DFT results

Compound  Case  Method  Remark  Kinetic energy of the slab (at 77.2 fs) [eV]
bare W(100)  one impact of a neutral 25 eV He atom, incident along the normal, on a line that passes 0.70 Å from W at the top and 1.64 Å from W 1.5 Å below the top, slab at 0 K, depths below the host's highest atom, negative above it  r²SCAN molecular dynamics  one trajectory, not a mean  0.45